substrate-free Hf0.5Zr0.5O2 film with a thickness of 8 cation layers, cut parallel to the (101) plane of the polar Pca21 crystal, polar c axis, alternating Hf/Zr planes, 1 × (O → NH) per 37 Å² surface cell on each side / LDA on r2SCAN+rVV10 geometries (remark: not checked against measurements; includes the effect of the field from its faces' net charge; it may have no barrier to the lower form; only metastable) / slab excess energy over the bulk crystal and isolated NH3 and H2O at 0 K, divided by the combined area of both faces 2.426 J m⁻² / total energy referenced to the monoclinic (P21/c) bulk crystal and isolated NH3 and H2O at T = 0 K 740.0 meV per cation
freestanding (0001)-oriented film of wurtzite AlN (P63mc, 6 cation layers thick), 2×2 cell, with 1 × (F⁻ added on the positive face and H⁺ added on the negative face) per 33 Å² cell, faces named by its polarization as cut / r2SCAN on r2SCAN+rVV10 geometries (remark: not checked against measurements; the film left that phase as it relaxed, and what it became depends on the search) / surface excess energy per unit area relative to the parent crystal and gaseous HF at 0 K, averaged over both sides 1.625 J m⁻² / energy relative to bulk wurtzite (P63mc) and isolated HF at 0 K 281.6 meV per cation
substrate-free HfO2 film with a thickness of 6 cation layers, cut parallel to the (001) plane of the polar Pca21 crystal, 1 H2O added per 26 Å² cell on each of the two surfaces, polar c axis, (+) and (−) faces those of the as-cut slab / HSE06 on r2SCAN+rVV10 geometries (remark: not checked against measurements; the film left that phase as it relaxed, and what it became depends on the search) / surface excess energy per unit area relative to the parent crystal and gaseous H2O at 0 K, averaged over both sides 0.408 J m⁻² / energy measured from the monoclinic (P21/c) bulk and a reservoir of free H2O at 0 K 183.6 meV per cation
freestanding (0001)-oriented film of wurtzite GaN (P63mc, 6 cation layers thick), (2×2) surface cell of 35 Å², F⁻ added to the positive face and H⁺ to the negative face, 2 of each / PBEsol on r2SCAN+rVV10 geometries (remark: not checked against measurements; unsure, as the film's gap is nearly or fully closed in r2SCAN+rVV10; includes the effect of the field from its faces' net charge) / surface excess energy per unit area relative to the parent crystal and gaseous HF at 0 K, averaged over both sides 0.914 J m⁻² / energy relative to bulk wurtzite (P63mc) and isolated HF at 0 K 167.0 meV per cation / formation energy per pair of surface charges from the clean film and HF (negative when energetically favoured) -4.759 eV
substrate-free ZrO2 film with a thickness of 8 cation layers, cut parallel to the (011) plane of the polar Pca21 crystal, polarization axis c, -3% applied biaxial strain, adsorbate-free / one-shot HSE06 on r2SCAN+rVV10 orbitals and geometries (remark: not checked against measurements; includes the effect of the field from its faces' net charge; it may have no barrier to the lower form; only metastable) / (E_slab − N·E_bulk)/(2A), with E_bulk at the same strain as the slab 1.894 J m⁻² / energy difference ΔE relative to the undeformed monoclinic (P21/c) bulk crystal 655.1 meV per cation